Computed values

tetragonal P42/nmc ZrO₂ with Si substituting 6.25% of the cations, in-plane lattice fixed to the polar phase's (111) plane at +2% biaxial strain, most stable orientation of this phase, one Zr₃₀Si₂O₆₄ special quasirandom structure by DFT (LDA) (remark: not checked against measurements; the tetragonal cell is distorted, and is tetragonal only on average) -> average ion-clamped dielectric constant ε_∞ 5.36
amorphous Ga2O3, 72 Ga atoms, defect-free, quenched sample 2 by HSE06 on r2SCAN geometries (remark: such values missed their lab check; a learned potential made the glass) -> overall mean magnitude of the ⁷¹Ga NMR quadrupolar coupling C_Q 16.7 MHz, average absolute ⁷¹Ga NQCC (C_Q) across the 32 sites bonded to 4 O atoms 18.7 MHz, average absolute ⁷¹Ga NQCC (C_Q) across the 35 sites bonded to 5 O atoms 15.1 MHz, average absolute ⁷¹Ga NQCC (C_Q) across the 5 sites bonded to 6 O atoms 14.3 MHz
gas-phase reaction Co(SiH3)(CO)4 → Co(SiH3)(CO)3 + CO by a collision-limit estimate on ωB97M-V//PBE0-D3(BJ) (remark: not checked against measurements) -> upper-limit estimate of log10(k_∞ / s⁻¹) at T = 200 °C 3.2, upper-limit estimate of log10(k_∞ / s⁻¹) at T = 300 °C 5.8, upper-limit estimate of log10(k_∞ / s⁻¹) at T = 400 °C 7.6
Sc-O bond breaking by acid hydrolysis (H₃O⁺, aqueous) in the ScF₂(H₂O)-OSc(OH)₂(H₂O) cluster model of Sc₂O₃, hydrolysis in 1 M etchant with 3 extra explicit solvent waters by r2SCAN-D4/SMD//B3LYP-D4 (remark: this method missed its lab check; the change with temperature is unreliable; the metal has fewer neighbors than in many solids, so may react far more easily than its film; the metal may hold too few waters; ωB97M-V's barriers on metals are below measured ones; forms with a further bridge, which can be much lower, were left out) -> base-10 logarithm of the per-bond Eyring rate in s⁻¹ at 80 °C and an etchant concentration of 1 mol L⁻¹ 5.6, base-10 logarithm of the per-bond Eyring rate in s⁻¹ at 160 °C and an etchant concentration of 1 mol L⁻¹ 6.6
strontium-doped HfO₂, monoclinic P21/c polymorph, 3.12% cation-site substitution, 1.56% of O sites vacant as compensation, in-plane lattice fixed to the polar phase's (111) plane at -2% biaxial strain, most stable orientation of this phase, one Hf₃₁SrO₆₃ special quasirandom structure by DFT (PBEsol) (remark: not checked against measurements; the monoclinic phase is strongly distorted) -> shortest edge length of the pseudo-cubic unit cell 5.036 angstrom, intermediate edge length of the pseudocubic cell 5.139 angstrom, longest pseudocubic axis 5.345 angstrom
α-cristobalite SiO2(101) with 4.9 single silanols per nm², band of the O-H stretch of weakly hydrogen-bonded OH bonded to Si (the lower in wavenumber of 2 such; one mode per cell) at the reacting site after the step Hf-O-H* + HfCl4 → Hf-O-HfCl3* + HCl (earlier: HfCl4 binds at O-H and loses Cl as HCl, then H2O replaces the grafted group's Cl with OH, releasing HCl (three times)), 1.6 nm² cell by DFT (PBEsol) (remark: not checked against measurements; the product may have lower forms; rough, from few k-points) -> in-plane infrared intensity I_x + I_y per cell 300 km/mol
Si₀.₅Ge₀.₅ (100) (2x1, H termination, 1 H/dimer atom), reaction Si-H* + Zr(NMe2)4 → Si-Zr(NMe2)3* + HNMe2 (ligand exchange on a hydrogen-ended surface), lateral cell area of 1.22 nm² by ωB97M-V//r2SCAN+rVV10 (remark: not checked against measurements; one random arrangement of the alloy) -> adsorption energy before reaction, E(adsorbed) − E(separated) -0.82 eV, ΔE_rxn from the separated reactants to the separated products -0.32 eV, ΔE_rxn from the separated reactants to the adsorbed products, prior to desorption -0.68 eV, ΔE_des of the gaseous product 0.36 eV
breaking of the boron–oxygen bond of B(OH)F–OSi(OH)₃, a molecular model of borosilicate glass, by the F⁻ anion in water, 3 extra explicit H2O, [etchant] = 1 M, associative pathway by DLPNO-CCSD(T)/CBS//B3LYP-D4 plus ωB97M-V/SMD solvation (remark: this method missed its lab check; the change with temperature is unreliable; rough, as its top isn't a saddle) -> base-10 logarithm of the per-bond Eyring rate in s⁻¹ at 80 °C and an etchant concentration of 1 mol L⁻¹ -1.5